Ti3Se4 [P6_3/m], W at the Ti position, 1 out of 12; r2SCAN+SOC (remark: doubtful: it includes the strain energy of another functional's geometry); energy of substitution: 2.9 eV
Sn2PtS6 [C2/m], ultrathin sheet, layer count 2; rev-vdW-DF2; E_vac − E_CBM: 5.1 eV
Ca2Mn3O8 [C2/m]; HSE06 (remark: not the ground state); magnetic moment: 0.7 Bohr magnetons per atom
Mo5RuPtAl [Pmm2], Ag substituting for Pt, 1 in 4; PBEsol; density of states N(E) averaged over approximately E_F ± 0.4 eV: 0.618 states/eV per atom
Ca6Sn2NS [Fm-3m], Sr at the Ca position, 1 out of 18; BEEF-vdW; density of states N(E) averaged over approximately E_F ± 0.4 eV: 0.515 states/eV per atom
Ag2Si4Bi5As [P1]; PET-OMAD-S (machine-learned potential); heat of formation: 0.3 eV/atom
PtSSe [C2/m], ultrathin sheet, layer count 3; rVV10; E_vac − E_CBM: 5.0 eV
Ca2MnO3 [P-3m1]; TPSS; highest spin moment of any atom: 4.427 μB
Ru2PtNiAl4 [R-3m]; PBEsol; lowest zone-center optical phonon frequency (negative if imaginary): 135.0 1/cm
CuInHfO4 [Pmc2_1], Zr at the Hf position, 1 out of 4; PBEsol; density of states N(E) averaged over approximately E_F ± 0.4 eV: 0.172 states/eV per atom
(110)-oriented Ca2W2N5 surface [C2/m], 14.0-Å-thick slab; r2SCAN+SOC; IP: 1.8 eV
ZrTiTa2Si8 [Amm2], neutral Ta vacancy, 36-atom supercell; r²SCAN; average outward displacement of the defect's nearest neighbors: -0.116 Å; displacement d_max of the most displaced host atom: 0.210 Å
BaNbAs [P4/nmm], neutral Ba interstitial, 48-atom cell, from the pure elements; rev-vdW-DF2 (remark: doubtful: it includes the strain energy of another functional's geometry); E_form: 2.2 eV
Nb5GaSn2 [C2/c], neutral Sn-on-Ga antisite, 32-atom cell, from the pure elements; PBEsol; E_form: 0.9 eV
V3S4 (trivanadium tetrasulfide) [P6_3/m], Cl at the S position (4-fold site), 1 out of 16; HISS; density of states N(E) averaged over approximately E_F ± 0.4 eV: 0.107 states/eV per atom
TiSnPt2Se8 [P-1], Nb at the Pt position, 1 out of 4; MS-B86bl; density of states N(E) averaged over approximately E_F ± 0.4 eV: 0.206 states/eV per atom
MgCu5 [R32]; HSE06; density of states N(E) averaged over approximately E_F ± 0.2 eV: 0.233 states/eV per atom
TaH2 (tantalum dihydride), thin film exposing the (111) face, roughly 10 Å in thickness, outermost H sites occupied by Cl; HSE12; density of states N(E) averaged over approximately E_F ± 0.2 eV: 0.275 states/eV per atom
CaZn2GaAl [I-4m2], (100) surface, 4.1 Å film; PBEsol; vacuum work function: 3.7 eV
Pt4NiCu5, thin film exposing the (100) face, about 13 Å thick, orientation given in the ordered crystal's axes, with ruthenium in place of the outermost copper; HSE06; calculated energy gap: 0.0 eV
Sc4CuC2Sb [P-6m2], neutral Sb-on-Cu antisite, 32-atom supercell; r²SCAN; density of states N(E) averaged over approximately E_F ± 0.4 eV: 0.428 states/eV per atom
(010)-oriented Sc3Mn2PdGe3 surface [Amm2], 16.9-Å-thick slab; HSE03 (remark: not the ground state); magnetic moment: 0.9 Bohr magnetons per atom
Ir3NiSi2 [P-4m2], neutral Ir-on-Si antisite, 24-atom supercell, referenced to the pure elements; PBEsol; E_form: 3.7 eV
CoPt3 [P4/mmm], (110) surface, 7.7 Å film; mTASK; spin polarization ratio near the Fermi energy: -25.24 %; highest spin moment of any atom: 2.409 μB
TiFe3Al2 [P4/mmm]; HSE06; density of states N(E) averaged over approximately E_F ± 0.4 eV: 0.216 states/eV per atom; spin polarization ratio near the Fermi energy: -27.96 %; highest spin moment of any atom: 2.408 μB
(010)-oriented TaNbP2 surface [Pc], 14.1-Å-thick slab; SCAN+rVV10 (remark: doubtful: it includes the strain energy of another functional's geometry); surface formation energy: 2.6 J m⁻²
α-Ti [P63/mmc], (10-11) surface, 15.4 Å film; r²SCAN; density of states N(E) averaged over approximately E_F ± 0.2 eV: 1.336 states/eV per atom
RbCdIrCl6 [P312], neutral Cl vacancy, 27-atom supercell; r²SCAN; average outward displacement of the defect's nearest neighbors: 0.133 Å; displacement d_max of the most displaced host atom: 0.416 Å
(101)-oriented Ir8Pt surface [I4/mmm], 13.9-Å-thick slab; PBEsol; surface formation energy: 3.2 J m⁻²
(001)-oriented LiBeN surface [P2_1/c], 4.7-Å-thick slab; N12; calculated minimum vertical band gap: 1.468 eV
Ca2Pd6Sb3 [P31m], In at the Sb position, 1 out of 9; rev-vdW-DF2 (remark: doubtful: it includes the strain energy of another functional's geometry); energy of substitution: 0.3 eV
CeCo12B6 [R-3m], neutral Co vacancy (4-fold site), 38-atom cell; r²SCAN (remark: doubtful); density of states N(E) averaged over approximately E_F ± 0.4 eV: 0.751 states/eV per atom; spin polarization ratio near the Fermi energy: -43.08 %; total spin moment per cell: 16.93 μB; highest spin moment of any atom: 1.389 μB